DFT results

According to DFT-HSE06, phosphorus at the sulfur position in zinc-blende ZnS [F-43m, #216] (spin state with total moment 1 μB for defect charge +2 and 0 μB for defect charge +1) (remark: one charge is never the lowest (negative U); such barriers missed their lab check, and real ones can be far lower) has a classical h⁺ capture barrier (CCD curve crossing, q_initial = +1) of 0.14 eV.
At the DFT-HSE06 level, sodium at the gallium position in monoclinic gallia (Ga sublattice position coordinated by 6 O atoms, mean separation 2.00 Å, total spin magnetization 0 μB (charge state 0), 1 μB (charge state -1)) (remark: a lower electronic state was found; one vibration describes it poorly; from an extrapolated curve; such barriers missed their lab check, and real ones can be far lower) shows an electron capture barrier E_b (classical, CCD, initial charge state q = 0) of 0.21 eV and an electron capture barrier from Marcus theory (initial charge state 0) of 0.02 eV.
At the DFT-HSE06 level, Y on Zr's site in ZrSiO4 [I41/amd] (net spin 2 μB at charge +1 and 1 μB at charge 0) (remark: from an extrapolated curve; such barriers missed their lab check, and real ones can be far lower) shows a classical h⁺ capture barrier (CCD curve crossing, q_initial = 0) of 0.20 eV and a non-radiative hole-capture barrier by Marcus theory, starting from charge state 0 of 0.24 eV.
According to DFT-r2SCAN, nitrogen at the oxygen position in hexagonal lanthanum(III) oxide [P-3m1, #164] (spin state with total moment 1 μB for defect charge 0 and 0 μB for defect charge -1) (remark: the host also self-traps holes; such barriers missed their lab check, and real ones can be far lower) has a classical h⁺ capture barrier (CCD curve crossing, q_initial = -1) of 0.23 eV and a non-radiative hole-capture barrier by Marcus theory, starting from charge state -1 of 0.20 eV.
According to DFT-HSE06, P on Si's site in Si2N2O [Cmc21] (net spin 0 μB at charge +1 and 1 μB at charge 0) (remark: one charge is never the lowest (negative U); from an extrapolated curve; such barriers missed their lab check, and real ones can be far lower) has an electron capture barrier E_b (classical, CCD, initial charge state q = +1) of 0.17 eV, an electron capture barrier from Marcus theory (initial charge state +1) of 0.18 eV and a non-radiative hole-capture barrier by Marcus theory, starting from charge state 0 of 0.77 eV.
At the DD-r2SCAN level, nitrogen at the oxygen position in sapphire (aluminium oxide) (spin state with total moment 1 μB for defect charge 0 and 0 μB for defect charge -1) (remark: from an extrapolated curve; such barriers missed their lab check, and real ones can be far lower) shows a classical h⁺ capture barrier (CCD curve crossing, q_initial = -1) of 1.13 eV.
According to DD-r2SCAN, aluminum at the silicon position adjacent to a silicon antisite on the carbon site in 4H-carborundum [P6_3mc, #186] (on the quasi-cubic site of C and the quasi-cubic site of Si, net spin 0 μB at charge +1 and 1 μB at charge 0) (remark: such barriers missed their lab check, and real ones can be far lower) has a classical h⁺ capture barrier (CCD curve crossing, q_initial = 0) of 0.09 eV and a non-radiative hole-capture barrier by Marcus theory, starting from charge state 0 of 0.05 eV.
According to DFT-r2SCAN, osmium at the indium position in cubic indium sesquioxide (In sublattice position coordinated by 6 O atoms, mean separation 2.18 Å, total spin magnetization 2 μB (charge state +3), 3 μB (charge state +2), metastable state of the +3 defect) (remark: one charge would lose its carrier to a band; the host also self-traps holes; such barriers missed their lab check, and real ones can be far lower) has a classical h⁺ capture barrier (CCD curve crossing, q_initial = +2) of 0.22 eV.
At the HISS level, N on As's site next to interstitial H in zinc-blende GaAs [F-43m] (net spin 1 μB at charge 0 and 0 μB at charge -1, in a metastable form at charge -1) (remark: from an extrapolated curve; such barriers missed their lab check, and real ones can be far lower) shows a classical h⁺ capture barrier (CCD curve crossing, q_initial = -1) of 1.11 eV.
At the HISS level, a substitutional aluminum dopant adjacent to a substitutional indium dopant in diamond-cubic germanium [Fd-3m, #227] (spin state with total moment 1 μB for defect charge -1 and 0 μB for defect charge -2) (remark: the pair isn't bound at some charges; such barriers missed their lab check, and real ones can be far lower) shows an electron capture barrier E_b (classical, CCD, initial charge state q = -1) of 0.08 eV, an electron capture barrier from Marcus theory (initial charge state -1) of 0.10 eV and a non-radiative hole-capture barrier by Marcus theory, starting from charge state -2 of 0.22 eV.
At the DFT-r2SCAN level, zinc at the gallium position adjacent to a gallium vacancy in wurtzite gallium mononitride [P6_3mc, #186] (spin state with total moment 3 μB for defect charge -1 and 2 μB for defect charge -2) (remark: the spin is unsure; the pair isn't bound at some charges; from an extrapolated curve; such barriers missed their lab check, and real ones can be far lower) shows an electron capture barrier E_b (classical, CCD, initial charge state q = -1) of 0.35 eV and a classical h⁺ capture barrier (CCD curve crossing, q_initial = -2) of 0.69 eV.
According to DD-r2SCAN, lanthanum at the calcium position in fluorite calcium difluoride (spin state with total moment 0 μB for defect charge +1 and 1 μB for defect charge 0) (remark: from an extrapolated curve; such barriers missed their lab check, and real ones can be far lower) has an electron capture barrier E_b (classical, CCD, initial charge state q = +1) of 0.01 eV.
At the HISS level, a substitutional tin dopant adjacent to a substitutional zinc dopant in c-elemental silicon (spin state with total moment 1 μB for defect charge -1 and 0 μB for defect charge -2) (remark: from an extrapolated curve; such barriers missed their lab check, and real ones can be far lower) shows a classical h⁺ capture barrier (CCD curve crossing, q_initial = -2) of 2.48 eV.
At the DD-r2SCAN level, tantalum at the hafnium position adjacent to a hydrogen interstitial in ordered Hf0.5Zr0.5O2 [Pc, #7] (spin state with total moment 0 μB for defect charge -2 and 1 μB for defect charge -3) (remark: from an extrapolated curve; such barriers missed their lab check, and real ones can be far lower) shows an electron capture barrier E_b (classical, CCD, initial charge state q = -2) of 0.00 eV.
According to DFT-HSE06, tin at the gallium position adjacent to a gallium vacancy in InGaZnO4 (indium gallium zinc oxide) [P2/m, #10] (ordered cation arrangement, net magnetization 2 μB (q = 0), 1 μB (q = -1)) (remark: one charge is never the lowest (negative U); the spin is unsure; the carrier changes its orbital on the way; from an extrapolated curve; such barriers missed their lab check, and real ones can be far lower) has an electron capture barrier E_b (classical, CCD, initial charge state q = 0) of 0.11 eV and a classical h⁺ capture barrier (CCD curve crossing, q_initial = -1) of 0.04 eV.
At the DFT-HSE06 level, boron at the silicon position adjacent to a silicon vacancy in zinc-blende Si0.5Ge0.5 (ordered alloy, total magnetic moment 1 μB for q = 0 and 2 μB for q = -1) (remark: the spin is unsure; from an extrapolated curve; such barriers missed their lab check, and real ones can be far lower) shows an electron capture barrier E_b (classical, CCD, initial charge state q = 0) of 0.50 eV.